Computed values

r2SCAN run on Zr2Ir5Ga in Pbam finished: reflectance at 450 nm = 55 %, reflectance at 550 nm = 53 %, reflectance at 633 nm = 50 %, reflectance at 650 nm = 50 %